Relaxed structures from a DFT study of atomic H adsorbed on Si-terminated tetragonal WSi2(112) precovered with 6.4 I per nm²

They can include metastable forms and reference structures, such as a clean host or a free molecule. Learned potentials proposed many of the starting structures, and made any amorphous part.

A slab (HI8Si60W24), relaxed in rev-vdW-DF2 with the first 48 atoms held:
93
Lattice="12.8777 0 0 -3.2607 9.6582 0 0 0 25" pbc="T T F"
Si 3.079 3.092 6
Si 9.518 3.092 6
Si -0.154 6.311 6
Si 6.285 6.311 6
Si 3.051 9.531 6
Si 9.49 9.531 6
Si 5.51 2.3 6.67
Si 11.949 2.3 6.67
Si 2.276 5.519 6.67
Si 8.715 5.519 6.67
Si -0.957 8.739 6.67
Si 5.482 8.739 6.67
W 1.479 1.485 7.322
W 7.918 1.485 7.322
W 4.685 4.705 7.322
W 11.124 4.705 7.322
W 1.451 7.924 7.322
W 7.89 7.924 7.322
Si 3.887 0.671 7.973
Si 10.326 0.671 7.973
Si 0.654 3.89 7.973
Si 7.093 3.89 7.973
Si 3.86 7.109 7.973
Si 10.299 7.109 7.973
Si 3.085 3.098 8.643
Si 9.524 3.098 8.643
Si -0.148 6.317 8.643
Si 6.29 6.317 8.643
Si 3.057 9.537 8.643
Si 9.496 9.537 8.643
W 5.493 2.283 9.294
W 11.932 2.283 9.294
W 2.26 5.503 9.294
W 8.699 5.503 9.294
W -0.973 8.722 9.294
W 5.465 8.722 9.294
Si 1.462 1.468 9.946
Si 7.901 1.468 9.946
Si 4.668 4.688 9.946
Si 11.107 4.688 9.946
Si 1.435 7.907 9.946
Si 7.874 7.907 9.946
Si 3.893 0.676 10.616
Si 10.332 0.676 10.616
Si 0.66 3.896 10.616
Si 7.099 3.896 10.616
Si 3.866 7.115 10.616
Si 10.304 7.115 10.616
W 3.069 3.072 11.275
W 9.527 3.077 11.28
W -0.153 6.306 11.262
W 6.297 6.32 11.266
W 3.047 9.536 11.269
W 9.481 9.539 11.26
Si 5.521 2.29 11.877
Si 11.88 2.335 11.891
Si 2.264 5.507 11.884
Si 8.73 5.523 11.894
Si -0.995 8.739 11.913
Si 5.482 8.732 11.889
Si 1.603 1.418 12.626
Si 7.908 7.94 12.636
Si 7.907 1.442 12.751
Si 4.685 4.678 12.756
Si 11.122 4.685 12.799
Si 1.457 7.88 12.765
W 7.102 3.912 13.117
W 3.882 7.113 13.119
W 3.952 0.696 13.225
W 0.722 3.942 13.235
W 10.32 7.144 13.186
W 10.334 0.604 13.293
Si -0.154 6.22 13.837
Si 3.144 3.046 13.856
Si 9.414 3.278 13.862
Si 6.298 6.236 13.86
Si 3.087 9.459 13.885
Si -0.26 1.595 14.042
Si 5.809 2.194 14.502
Si 2.692 5.383 14.498
Si 8.726 5.606 14.54
Si -0.528 8.462 14.503
Si 5.569 8.511 14.514
Si 9.204 8.977 14.565
H 3.48 0.512 14.915
I 9.684 1.774 15.867
I 0.196 3.211 15.999
I -0.055 8.102 16.932
I 5.677 2.109 16.994
I 8.655 5.243 17.022
I 2.927 5.258 16.994
I 5.251 8.293 17.002
I 9.089 9.074 17.082

A slab (HI8Si60W24), relaxed in rev-vdW-DF2 with the first 48 atoms held:
93
Lattice="12.8777 0 0 -3.2607 9.6582 0 0 0 25" pbc="T T F"
Si 3.079 3.092 6
Si 9.518 3.092 6
Si -0.154 6.311 6
Si 6.285 6.311 6
Si 3.051 9.531 6
Si 9.49 9.531 6
Si 5.51 2.3 6.67
Si 11.949 2.3 6.67
Si 2.276 5.519 6.67
Si 8.715 5.519 6.67
Si -0.957 8.739 6.67
Si 5.482 8.739 6.67
W 1.479 1.485 7.322
W 7.918 1.485 7.322
W 4.685 4.705 7.322
W 11.124 4.705 7.322
W 1.451 7.924 7.322
W 7.89 7.924 7.322
Si 3.887 0.671 7.973
Si 10.326 0.671 7.973
Si 0.654 3.89 7.973
Si 7.093 3.89 7.973
Si 3.86 7.109 7.973
Si 10.299 7.109 7.973
Si 3.085 3.098 8.643
Si 9.524 3.098 8.643
Si -0.148 6.317 8.643
Si 6.29 6.317 8.643
Si 3.057 9.537 8.643
Si 9.496 9.537 8.643
W 5.493 2.283 9.294
W 11.932 2.283 9.294
W 2.26 5.503 9.294
W 8.699 5.503 9.294
W -0.973 8.722 9.294
W 5.465 8.722 9.294
Si 1.462 1.468 9.946
Si 7.901 1.468 9.946
Si 4.668 4.688 9.946
Si 11.107 4.688 9.946
Si 1.435 7.907 9.946
Si 7.874 7.907 9.946
Si 3.893 0.676 10.616
Si 10.332 0.676 10.616
Si 0.66 3.896 10.616
Si 7.099 3.896 10.616
Si 3.866 7.115 10.616
Si 10.304 7.115 10.616
W 3.09 3.089 11.255
W 9.509 3.095 11.27
W -0.174 6.308 11.271
W 6.293 6.296 11.276
W 3.071 9.542 11.268
W 9.48 9.518 11.271
Si 5.505 2.298 11.888
Si 11.904 2.291 11.927
Si 2.292 5.508 11.868
Si 8.645 5.555 11.896
Si -0.973 8.723 11.886
Si 5.504 8.734 11.888
Si 7.936 1.507 12.645
Si 11.25 4.635 12.63
Si 1.496 1.467 12.717
Si 4.666 4.661 12.761
Si 1.432 7.885 12.753
Si 7.897 7.894 12.811
W 3.909 0.671 13.118
W 0.733 3.909 13.141
W 3.851 7.127 13.108
W 10.347 0.686 13.28
W 7.102 3.826 13.291
W 10.358 7.173 13.253
Si 9.535 9.502 13.834
Si 3.09 3.019 13.87
Si -0.1 6.227 13.876
Si 6.174 6.521 13.857
Si 3.038 9.463 13.853
Si 9.389 4.843 14.056
Si -0.406 2.121 14.534
Si 5.578 2.096 14.51
Si 2.469 5.461 14.483
Si -0.55 8.604 14.496
Si 5.375 8.843 14.526
Si 9.227 2.58 14.582
H 10.592 0.118 14.92
I 6.453 5.021 15.859
I 9.829 6.465 16.02
I 0.012 1.808 16.977
I 5.257 1.887 16.997
I 2.427 5.334 16.977
I -0.293 8.486 16.988
I 5.321 8.502 17
I 9.103 2.669 17.099

A slab (HI8Si60W24), relaxed in rev-vdW-DF2 with the first 48 atoms held:
93
Lattice="12.8777 0 0 -3.2607 9.6582 0 0 0 25" pbc="T T F"
Si 3.079 3.092 6
Si 9.518 3.092 6
Si -0.154 6.311 6
Si 6.285 6.311 6
Si 3.051 9.531 6
Si 9.49 9.531 6
Si 5.51 2.3 6.67
Si 11.949 2.3 6.67
Si 2.276 5.519 6.67
Si 8.715 5.519 6.67
Si -0.957 8.739 6.67
Si 5.482 8.739 6.67
W 1.479 1.485 7.322
W 7.918 1.485 7.322
W 4.685 4.705 7.322
W 11.124 4.705 7.322
W 1.451 7.924 7.322
W 7.89 7.924 7.322
Si 3.887 0.671 7.973
Si 10.326 0.671 7.973
Si 0.654 3.89 7.973
Si 7.093 3.89 7.973
Si 3.86 7.109 7.973
Si 10.299 7.109 7.973
Si 3.085 3.098 8.643
Si 9.524 3.098 8.643
Si -0.148 6.317 8.643
Si 6.29 6.317 8.643
Si 3.057 9.537 8.643
Si 9.496 9.537 8.643
W 5.493 2.283 9.294
W 11.932 2.283 9.294
W 2.26 5.503 9.294
W 8.699 5.503 9.294
W -0.973 8.722 9.294
W 5.465 8.722 9.294
Si 1.462 1.468 9.946
Si 7.901 1.468 9.946
Si 4.668 4.688 9.946
Si 11.107 4.688 9.946
Si 1.435 7.907 9.946
Si 7.874 7.907 9.946
Si 3.893 0.676 10.616
Si 10.332 0.676 10.616
Si 0.66 3.896 10.616
Si 7.099 3.896 10.616
Si 3.866 7.115 10.616
Si 10.304 7.115 10.616
W 3.093 3.101 11.255
W 9.503 3.103 11.261
W -0.166 6.306 11.271
W 6.275 6.301 11.278
W 3.073 9.521 11.272
W 9.492 9.514 11.255
Si 5.505 2.298 11.892
Si 11.921 2.301 11.902
Si 2.288 5.517 11.873
Si 8.644 5.557 11.888
Si -0.967 8.723 11.884
Si 5.491 8.743 11.894
Si 11.239 4.639 12.635
Si 7.944 1.496 12.657
Si 1.467 1.445 12.765
Si 4.672 4.643 12.757
Si 1.436 7.892 12.779
Si 7.898 7.914 12.797
W 3.904 0.672 13.114
W 0.715 3.9 13.133
W 10.363 0.72 13.178
W 3.872 7.129 13.213
W 10.354 7.176 13.244
W 7.097 3.831 13.304
Si 9.491 9.49 13.848
Si 3.091 2.998 13.867
Si -0.106 6.231 13.877
Si 6.234 6.433 13.863
Si 3.08 9.446 13.863
Si 9.364 4.833 14.049
Si 5.694 1.982 14.52
Si -0.528 2.133 14.503
Si 2.48 5.365 14.48
Si -0.586 8.617 14.489
Si 5.728 8.731 14.537
Si 9.256 2.546 14.574
H 3.765 6.837 14.932
I 6.36 4.92 15.898
I 9.736 6.477 15.99
I 0.021 1.76 16.923
I 5.355 1.729 17.002
I 2.369 5.288 16.972
I -0.355 8.463 16.984
I 5.6 8.465 17.02
I 9.149 2.657 17.089

A slab (HI8Si60W24), relaxed in rev-vdW-DF2 with the first 48 atoms held:
93
Lattice="12.8777 0 0 -3.2607 9.6582 0 0 0 25" pbc="T T F"
Si 3.079 3.092 6
Si 9.518 3.092 6
Si -0.154 6.311 6
Si 6.285 6.311 6
Si 3.051 9.531 6
Si 9.49 9.531 6
Si 5.51 2.3 6.67
Si 11.949 2.3 6.67
Si 2.276 5.519 6.67
Si 8.715 5.519 6.67
Si -0.957 8.739 6.67
Si 5.482 8.739 6.67
W 1.479 1.485 7.322
W 7.918 1.485 7.322
W 4.685 4.705 7.322
W 11.124 4.705 7.322
W 1.451 7.924 7.322
W 7.89 7.924 7.322
Si 3.887 0.671 7.973
Si 10.326 0.671 7.973
Si 0.654 3.89 7.973
Si 7.093 3.89 7.973
Si 3.86 7.109 7.973
Si 10.299 7.109 7.973
Si 3.085 3.098 8.643
Si 9.524 3.098 8.643
Si -0.148 6.317 8.643
Si 6.29 6.317 8.643
Si 3.057 9.537 8.643
Si 9.496 9.537 8.643
W 5.493 2.283 9.294
W 11.932 2.283 9.294
W 2.26 5.503 9.294
W 8.699 5.503 9.294
W -0.973 8.722 9.294
W 5.465 8.722 9.294
Si 1.462 1.468 9.946
Si 7.901 1.468 9.946
Si 4.668 4.688 9.946
Si 11.107 4.688 9.946
Si 1.435 7.907 9.946
Si 7.874 7.907 9.946
Si 3.893 0.676 10.616
Si 10.332 0.676 10.616
Si 0.66 3.896 10.616
Si 7.099 3.896 10.616
Si 3.866 7.115 10.616
Si 10.304 7.115 10.616
W 3.09 3.093 11.254
W 9.505 3.101 11.268
W -0.172 6.301 11.272
W 6.292 6.295 11.284
W 3.063 9.538 11.265
W 9.493 9.522 11.278
Si 5.495 2.297 11.889
Si 11.922 2.295 11.928
Si 2.292 5.512 11.872
Si 8.644 5.562 11.89
Si -0.967 8.712 11.889
Si 5.493 8.733 11.896
Si 1.513 1.454 12.65
Si 7.92 1.492 12.585
Si 11.262 4.628 12.635
Si 4.663 4.661 12.755
Si 1.437 7.884 12.765
Si 7.89 7.911 12.809
W 3.908 0.665 13.117
W 3.86 7.129 13.119
W 10.33 0.707 13.197
W 0.745 3.898 13.152
W 7.089 3.819 13.295
W 10.359 7.181 13.253
Si 3.098 3.011 13.868
Si -0.096 6.219 13.878
Si 6.175 6.497 13.862
Si 3.068 9.452 13.86
Si 9.478 9.479 13.863
Si 9.397 4.822 14.029
H 10.801 2.007 14.45
Si 5.583 2.061 14.514
Si 9.044 2.542 14.544
Si 2.506 5.438 14.49
Si -0.545 8.59 14.494
Si -0.11 2.061 14.643
Si 5.495 8.812 14.555
I 6.441 4.989 15.867
I 9.816 6.45 16.005
I 5.287 1.847 17.006
I 9.162 2.585 17.047
I 2.466 5.295 16.984
I -0.247 8.418 16.982
I 5.394 8.436 17.036
I 0.146 1.756 17.091

A slab (HI8Si60W24), relaxed in rev-vdW-DF2 with the first 48 atoms held:
93
Lattice="12.8777 0 0 -3.2607 9.6582 0 0 0 25" pbc="T T F"
Si 3.079 3.092 6
Si 9.518 3.092 6
Si -0.154 6.311 6
Si 6.285 6.311 6
Si 3.051 9.531 6
Si 9.49 9.531 6
Si 5.51 2.3 6.67
Si 11.949 2.3 6.67
Si 2.276 5.519 6.67
Si 8.715 5.519 6.67
Si -0.957 8.739 6.67
Si 5.482 8.739 6.67
W 1.479 1.485 7.322
W 7.918 1.485 7.322
W 4.685 4.705 7.322
W 11.124 4.705 7.322
W 1.451 7.924 7.322
W 7.89 7.924 7.322
Si 3.887 0.671 7.973
Si 10.326 0.671 7.973
Si 0.654 3.89 7.973
Si 7.093 3.89 7.973
Si 3.86 7.109 7.973
Si 10.299 7.109 7.973
Si 3.085 3.098 8.643
Si 9.524 3.098 8.643
Si -0.148 6.317 8.643
Si 6.29 6.317 8.643
Si 3.057 9.537 8.643
Si 9.496 9.537 8.643
W 5.493 2.283 9.294
W 11.932 2.283 9.294
W 2.26 5.503 9.294
W 8.699 5.503 9.294
W -0.973 8.722 9.294
W 5.465 8.722 9.294
Si 1.462 1.468 9.946
Si 7.901 1.468 9.946
Si 4.668 4.688 9.946
Si 11.107 4.688 9.946
Si 1.435 7.907 9.946
Si 7.874 7.907 9.946
Si 3.893 0.676 10.616
Si 10.332 0.676 10.616
Si 0.66 3.896 10.616
Si 7.099 3.896 10.616
Si 3.866 7.115 10.616
Si 10.304 7.115 10.616
W 3.1 3.076 11.259
W 9.506 3.102 11.261
W -0.171 6.316 11.277
W 6.294 6.295 11.279
W 3.048 9.544 11.28
W 9.494 9.511 11.254
Si 5.503 2.294 11.893
Si 11.92 2.291 11.909
Si 2.297 5.509 11.871
Si 8.648 5.556 11.89
Si -0.978 8.735 11.89
Si 5.503 8.739 11.894
Si 7.944 1.503 12.635
Si 11.246 4.629 12.616
Si 1.462 1.444 12.743
Si 4.683 4.658 12.751
Si 1.453 7.879 12.758
Si 7.895 7.909 12.805
W 0.731 3.895 13.137
W 3.87 7.131 13.119
W 3.897 0.688 13.194
W 10.352 0.704 13.186
W 10.359 7.175 13.248
W 7.112 3.826 13.294
Si 9.482 9.483 13.843
Si 3.093 3.046 13.85
Si -0.092 6.173 13.87
Si 6.189 6.485 13.863
Si 3.09 9.438 13.873
Si 9.386 4.832 14.045
Si 5.718 2.019 14.519
Si -0.479 2.106 14.515
Si 2.557 5.406 14.495
Si -0.51 8.476 14.486
Si 5.53 8.809 14.544
Si 9.268 2.551 14.565
H 3.348 0.535 14.863
I 6.425 4.971 15.871
I 9.766 6.484 15.994
I 0.093 1.712 16.931
I 5.332 1.817 16.997
I 2.476 5.263 16.989
I -0.219 8.337 16.975
I 5.446 8.466 17.026
I 9.179 2.654 17.083
